Simulation summary

We ran r²SCAN on an H atom (neighbours Zn at 1.80 Å (which has 3 O), Ga at 1.83 Å (4 O), In at 2.27 Å (5 O); nearest O at 2.53 and 2.53 Å) at an O vacancy holding one H (charge +1; as H on metal; the missing O was bonded to 1 In, 1 Ga and 1 Zn; nearest metals Zn at 1.9 Å, Ga at 2.0 Å, In at 2.2 Å, Ga at 2.6 Å and Ga at 2.9 Å) in amorphous-phase InGaZnO₄ (remark: such values missed their lab check, which had only other elements; a learned potential made the glass) and found that its ²H NMR quadrupolar coupling parameter C_Q is 0.040 MHz and its quadrupolar asymmetry is 0.73.